DFT results

hexagonal Ti3Sn, (10-11) surface, thickness t = 6.9 Å by DFT (r2SCAN) → mean NN distance 2.706 Å, z_max − z_min of the slab's atomic positions 5.822 Å, minimum nearest-neighbour distance 2.598 Å
Tl2PbZrS4 (space group C2/c), neutral H interstitial, 32-atom cell, from the pure elements by hybrid DFT (HSE06) (remark: doubtful: it includes the strain energy of another functional's geometry) → E_f 1.72 eV